DFT results

PET-MAD-S 1.6 (machine-learned potential) gives tetragonal Ba3NaTa4Ir4 [I4mm] an elastic constant C44 of 17.78 GPa, a Poisson's ratio (Hill average) of 0.270, a longitudinal speed of sound in a polycrystal of 2.967 km/s, a transverse speed of sound in a polycrystal of 1.666 km/s and an elastic Debye temperature of 183.6 K.
r2SCAN+D3(BJ) gives trigonal TcF6 [P-31m] a density of states within about 0.2 eV of the Fermi level of 1.678 states/eV per atom.